Calculated properties

Within LDA, tetragonal In₄CuAu (P4/mmm) is found to have a volume of 21.0 Å³ per atom.
Within rVV10, trigonal MoTiS₃Te (P3m1) is found to have an energy of formation of -0.91 eV per atom.
Within PBEsol, BaSr2Zn3O6 (C2) (at 1.5 GPa) is found to have a lowest optical phonon at the zone centre (negative if imaginary) of 60.26 cm⁻¹, a mean electronic relative permittivity of 4.099 and a long-wavelength refractive index (mean over directions) of 2.025.
Within r²SCAN, ceria (CeO₂) (+2% biaxial strain in the (001) plane, other dimensions held) is found to have an energy relative to the unstrained cell of 13.56 meV/atom and a mean in-plane stress, positive in tension of 8.590 GPa.
Within r²SCAN, rhombohedral PbZrCaSrO₆ (R3) (+0.8% uniaxial strain along [1-100]) is found to have a lattice constant a of 5.842 Å, a lattice constant c of 14.37 Å, a density of 6.158 g/cm³, a mean distance to the nearest neighbour of 2.164 Å, a shortest distance from Ca to its first shell of neighbours of 2.382 Å and a longest distance from Ca to its first shell of neighbours of 2.477 Å.
Within PBEsol, cubic Ag₃AsSe₄ (P-43m) (-1.6% biaxial strain in the (111) plane) (remark: without LO-TO splitting) is found to have a top optical phonon of 226 cm⁻¹.
Within LDA, rhombohedral Co₄AsP₃SeS₃ (R3) is found to have a computed band gap of 0.96 eV.
Within PBEsol, monoclinic Sn₃SiGe₄ (Cm) (at 2 GPa) (remark: without LO-TO splitting) is found to have a top optical phonon of 344 cm⁻¹.
monoclinic Cd₂Sn₂As₂BiSb (C2) (at 2 GPa) was studied in HSE06, where its computed band gap equals 0.18 eV.
Within SevenNet-l3i5 (machine-learned potential), hexagonal Cu₃CaB₂ (P6/mmm) (remark: without LO-TO splitting) is found to have a top optical phonon of 449 cm⁻¹.
Within PET-OMAD-S (machine-learned potential), Ga6PAs5 (C222) is found to have an elastic Debye temperature of 319.6 K.
Within PBEsol+DMFT, tetragonal RhRuCa₂Ge₂ (P-4m2) is found to have a largest lasting moment of a d shell in the paramagnet of 0.073 μB, a largest instantaneous moment of a d shell of 1.424 μB and a mass enhancement of the quasiparticles of 1.050.
orthorhombic NbSi₃CGe₃ (Pmm2) was studied in HSE06, where its computed band gap equals 0.00 eV.
Ge2MgSe2Te (Immm) was studied in TASK, where its computed band gap equals 0.70 eV.
Within r2SCAN+D3(BJ), trigonal Hf₂ZrSSe₅ (P3m1) is found to have a lowest optical phonon at the zone centre (negative if imaginary) of 18.08 cm⁻¹.
Within mBEEF, monoclinic Y₄MgSe₇ (Cm) (remark: doubtful: it includes the strain energy of another functional's geometry) is found to have an energy of formation of -1.93 eV per atom.